First-principles data

Calculations on GaMgCuIr [I-4m2] with DFT-PBEsol yield a V/N of 13.9 Å³/atom.